DFT results

At the DFT (r2SCAN) level, BiLuSr2O6 in P21/c, monoclinic shows a distance between the nearest bismuth and oxygen atoms of 2.10 angstrom, a distance between the nearest lutetium and oxygen atoms of 2.19 angstrom and a distance between the nearest strontium and oxygen atoms of 2.52 angstrom.
At the r²SCAN+rVV10 level, Na4EuSi2Po6 in C2 shows an unsigned on-site spin magnetic moment (Eu, w/ SOC) of 6.90 μB and a total spin magnetic moment with spin-orbit coupling of 6.99 μB per formula unit.
At the DFT (r2SCAN) level, Co2Ga3 in P-3m1 shows a plasma frequency of 4.74 eV, a root-mean-square Fermi velocity of 4.30 ×10⁵ m/s, a figure of merit ρ0λ of 11.0 ×10⁻¹⁶ Ω m², a ħω_p,min of 4.08 eV, a maximum plasma frequency of 5.03 eV and an electrical resistivity times electron mean free path (ρ·λ) for transport along the best axis of 9.61 ×10⁻¹⁶ Ω m².
According to hybrid DFT (HSE06), MnZn4Te5 in Cm, monoclinic has a theoretical lowest direct bandgap of 2.49 eV and a theoretical band gap including spin-orbit coupling of 2.28 eV.